Computed values

DFT-PBEsol run on HfB2 (hafnium diboride) (P6/mmm, hexagonal), using the NbB2 cell parameters finished: frequency of the lowest Γ-point optical mode (negative values denote imaginary frequencies) = 506.3 1/cm
PET-MAD-S 1.6 (machine-learned potential) run on NaPb (P4/mmm) finished: frequency of the lowest Γ-point optical mode (negative values denote imaginary frequencies) = 120.4 1/cm
DFT (LDA) run on ScSbSe2Te, sheet finished: frequency of the lowest Γ-point optical mode (negative values denote imaginary frequencies) = 53.04 1/cm
DFT-PBEsol run on CdKSb (P4/nmm, tetragonal) (remark: doubtful: the k-mesh, or the interpolation on it, may be too coarse) finished: frequency of the lowest Γ-point optical mode (negative values denote imaginary frequencies) = 37.28 1/cm
RPBE run on CaHCl (calcium hydride chloride) (P4/nmm, tetragonal), using the SrHCl cell parameters finished: frequency of the lowest Γ-point optical mode (negative values denote imaginary frequencies) = 25.44 1/cm, orientationally averaged electronic relative permittivity εr,∞ = 3.350, direction-averaged n(0) = 1.830, optical birefringence (extraordinary minus ordinary) = -0.059
SevenNet-0+D3(BJ) (machine-learned potential) run on Cd4SnSiO8 (F-43m) finished: frequency of the lowest Γ-point optical mode (negative values denote imaginary frequencies) = 58.91 1/cm
rigid-ion Morse (force field) run on SrCaZr2O6 (Imm2) finished: frequency of the lowest Γ-point optical mode (negative values denote imaginary frequencies) = 72.21 1/cm
SevenNet-l3i5 (machine-learned potential) run on ordered Mg0.5Zn0.5O (R3m, rhombohedral) finished: frequency of the lowest Γ-point optical mode (negative values denote imaginary frequencies) = 118.6 1/cm
DFT-PBEsol run on AgK5S3 (P-62m, hexagonal), +3% (0001) biaxial strain, out-of-plane dimension fixed finished: frequency of the lowest Γ-point optical mode (negative values denote imaginary frequencies) = 48.67 1/cm
TPSS run on ordered Na0.5Li0.5Cl (P4/mmm, tetragonal) (remark: doubtful) finished: frequency of the lowest Γ-point optical mode (negative values denote imaginary frequencies) = -49.50 1/cm
DFT-r2SCAN run on Ag3AsO4 (P-43n), on the lattice of Ag3PO4 finished: frequency of the lowest Γ-point optical mode (negative values denote imaginary frequencies) = -37.70 1/cm
PET-MAD-S 1.6 (machine-learned potential) run on AsK6NbSe8 (R3, rhombohedral) finished: frequency of the lowest Γ-point optical mode (negative values denote imaginary frequencies) = 20.41 1/cm
DFT (LDA) run on GaIn3P3Sb (R3m, rhombohedral), (0001) in-plane biaxial strain of -1% finished: frequency of the lowest Γ-point optical mode (negative values denote imaginary frequencies) = 51.48 1/cm
MACE-MPA-0 (machine-learned potential) run on CuLiO6Ru2 (R32, rhombohedral) finished: frequency of the lowest Γ-point optical mode (negative values denote imaginary frequencies) = -189.6 1/cm
DFT-PBE run on AlGaIn2Sb4 (Pmm2, orthorhombic) finished: frequency of the lowest Γ-point optical mode (negative values denote imaginary frequencies) = 43.34 1/cm
PET-MAD-S 1.6 (machine-learned potential) run on Ba3Sn2Te7 (I4/mmm, tetragonal) finished: frequency of the lowest Γ-point optical mode (negative values denote imaginary frequencies) = -31.79 1/cm
GFN1-xTB (tight binding) run on cubic boron phosphide, (001) in-plane biaxial strain of +2.25% finished: frequency of the lowest Γ-point optical mode (negative values denote imaginary frequencies) = 754.6 1/cm
DFT-PBE run on YAl2 (Fd-3m), -1% biaxial strain in the (001) plane finished: frequency of the lowest Γ-point optical mode (negative values denote imaginary frequencies) = 156.5 1/cm
PET-OMAD-S (machine-learned potential) run on HgO (mercury(II) oxide) (P63mc, hexagonal) (remark: doubtful: it relaxed to a cell whose proportions differ from the given one's by over 8%) finished: frequency of the lowest Γ-point optical mode (negative values denote imaginary frequencies) = 44.80 1/cm
MACE-MPA-0 (machine-learned potential) run on Ti2TaNbCo8 (R3m) finished: frequency of the lowest Γ-point optical mode (negative values denote imaginary frequencies) = 71.12 1/cm
PET-OMat-S (machine-learned potential) run on Al5Co2MnPtAu (Pm) finished: frequency of the lowest Γ-point optical mode (negative values denote imaginary frequencies) = 60.91 1/cm
DFT-PBE run on w-boron nitride (P63mc, hexagonal) finished: frequency of the lowest Γ-point optical mode (negative values denote imaginary frequencies) = 472.2 1/cm
DFT-PBEsol run on Cd2MgMnS4 (Pm, monoclinic) finished: frequency of the lowest Γ-point optical mode (negative values denote imaginary frequencies) = 41.62 1/cm
rigid-ion Morse (force field) run on ordered Sn0.5Ge0.5O2 (Cmmm, orthorhombic), (001) in-plane biaxial strain of +2% finished: frequency of the lowest Γ-point optical mode (negative values denote imaginary frequencies) = 169.7 1/cm
PET-OMat-S (machine-learned potential) run on Ba2FeTaO6 (barium iron tantalate) (P4/mmm, tetragonal) (remark: not the ground state) finished: frequency of the lowest Γ-point optical mode (negative values denote imaginary frequencies) = 59.75 1/cm
DFT-PBE run on Sr2NBr (strontium nitride bromide) (R-3m, rhombohedral), using the Sr2NCl cell parameters finished: frequency of the lowest Γ-point optical mode (negative values denote imaginary frequencies) = 91.48 1/cm, orientationally averaged electronic relative permittivity εr,∞ = 5.097, direction-averaged n(0) = 2.258
DFT-PBEsol run on GaSe (gallium(II) selenide), nanosheet, using the GaS cell parameters finished: frequency of the lowest Γ-point optical mode (negative values denote imaginary frequencies) = 53.45 1/cm
PET-OMat-S (machine-learned potential) run on NbP (niobium phosphide) (I41md, tetragonal), (110) in-plane biaxial strain of -2% finished: frequency of the lowest Γ-point optical mode (negative values denote imaginary frequencies) = 181.8 1/cm
PET-OMAD-S (machine-learned potential) run on GeNbSiTa (Pmm2, orthorhombic) finished: frequency of the lowest Γ-point optical mode (negative values denote imaginary frequencies) = 76.26 1/cm
SevenNet-l3i5 (machine-learned potential) run on AsAu6O8P (P23, cubic) finished: frequency of the lowest Γ-point optical mode (negative values denote imaginary frequencies) = -98.56 1/cm
rev-vdW-DF2 run on tetragonal tungsten disilicide finished: frequency of the lowest Γ-point optical mode (negative values denote imaginary frequencies) = 251.0 1/cm
DFT-r2SCAN run on TiAl (titanium aluminide) (P-6m2, hexagonal), (11-20) in-plane biaxial strain of +1.6% finished: frequency of the lowest Γ-point optical mode (negative values denote imaginary frequencies) = 167.6 1/cm